Calculations on the (1 0 0) surface plane of MgCo2B2 (space group I4/mmm, no. 139) (slab thickness = 5.1 Å) with AM05 yield an electronic density of states near the Fermi level (within about 0.2 eV) of 0.499 states/eV per atom. Calculations on Pt3ZnSb2 (space group Cmcm, no. 63) with HSE06 yield a calculated energy gap of 0.00 eV.